HSE06 gives the neutral Pd_Nb defect (next to 9 Nb and 5 Pd) in Nb5Pd2 [No. 139] (Nb-rich limit, 35-atom supercell) (remark: doubtful: it includes the strain energy of another functional's geometry) an energy of formation of 1.2 eV. r2SCAN+SOC gives the neutral Va_As defect (site 3 of 4) in Zr7As4 [No. 2] (Zr-rich limit, 44-atom supercell) (remark: doubtful: it includes the strain energy of another functional's geometry) an energy of formation of 1.5 eV. r2SCAN predicts that a neutral C vacancy (site 1 of 2) in Hf5Ga2C3 [C2/m] (30-atom cell, from the pure elements) has an energy of formation of 3.7 eV. PET-OMat-S (machine-learned potential) gives Pd6NiIn5 [No. 71] (remark: without LO-TO splitting) a top zone-centre optical mode of 183 cm^-1. rev-vdW-DF2 predicts that CoCuC8N12 [Cmmm] (remark: not the ground state) has an optical reflectivity at a wavelength of 589 nm of 12.51 %, an index of refraction at 589 nm of 2.091, an extinction coefficient at 589 nm of 0.073, an index of refraction at 193 nm of 1.509 and an extinction coefficient at 193 nm of 0.992. HSE06+D3 gives HfZr2S3Se3 [No. 8] a volume per atom of 24 Å³/atom. SevenNet-l3i5 (machine-learned potential) gives a neutral Sc-on-Ru antisite in K2ScRuO6 [Fm-3m] (40-atom cell, from the pure elements) an energy of formation of -1.7 eV. r2SCAN gives Zr8ZnO9 [No. 1] (closely spaced dopants) a DOS within ~0.4 eV of E_F of 0.250 states/eV per atom and a binding energy E_b of the defect pair (negative for attraction) of -0.596 eV. r2SCAN+rVV10 predicts that the (100) face of Sc4Ru3Co [No. 139] (thickness t = 6.7 Å) has a net magnetic moment μ of 0.3 μB/atom. PBEsol predicts that Zn substituting for Al in Ag7Al [P4/mmm] (1 in 4) has a substitution energy E_sub of 0.2 eV. PBEsol predicts that a (100)-oriented film of BaAg2Ge2 (thickness ≈ 9 Å, Cu substituted for the outermost Ag) has a DOS within ~0.2 eV of E_F of 0.467 states/eV per atom. vdW-DF2 gives the S_O defect (site 2 of 3) in BaSrRhO3 [No. 12] (site fraction 1/18) (remark: doubtful: it includes the strain energy of another functional's geometry) a substitution energy E_sub of 2.3 eV. LDA predicts that the (001) face of Zr2TiO6 [No. 136] (thickness t = 14.1 Å) has a calculated direct gap E_g,dir of 2.490 eV. PBEsol predicts that a (001)-oriented film of Au2Cu3Al2 (~13 Å thick, indexed on the ordered crystal's axes, outermost Al replaced by Si) has a calculated E_gap of 0.0 eV. GAM predicts that the (001) face of rock-salt CeO (thickness t = 7.4 Å) has a surface energy σ of 0.8 J/m². LAK predicts that Mg2Cd5HgS8 [No. 42] (remark: doubtful: it includes the strain energy of another functional's geometry) has an energy relative to the composition-weighted average of MgCd3S4 and MgHg3S4 in their P-4m2 forms of 0.537 meV per atom.